crystal  symmetry  lab value  functional  formation energy [eV per atom]
TcO(SO₄)  C2/c  -  r2SCAN meta-GGA  -1.36
calcium perchlorate (Ca(ClO₄)₂)  Fddd  Ca(ClO4)2 (Pbca): formation enthalpy = -176.09 kcal/mol (298 K)  r2SCAN meta-GGA  -0.63
Cs₂NaPbF₆  Fm3̄m  -  r2SCAN+U  -2.74
Lu₂BiO₂  I4/mmm  -  HSE06 hybrid DFT  -2.75